compound & symmetry & case & functional & remark & isotropic ²⁷Al hyperfine coupling a [MHz] & axial ²⁷Al hyperfine coupling b (A∥ = a + 2b) [MHz] \\
\hline
α-Al$_{2}$O$_{3}$ & R$\bar{3}$c & Li substituting for Al, charge -1, spin 1/2, about C1 symmetry, nucleus: Al with 6 O at 1.86 to 2.01 Å, 2.01 Å from the atom with the most spin & DD-PBE0 on HSE06 geometries & the isotropic part lacks core polarization & -11.2 & 1.00 \\
wurtzite AlN & P63mc & Mg on Al's site next to Sc on Al's site, charge 0, spin 1/2, about Cs symmetry, nucleus: Al with 4 N at 1.89 to 1.90 Å, 2.86 Å from the atom with the most spin & HSE & the isotropic part lacks core polarization & 8.12 & 0.42 \\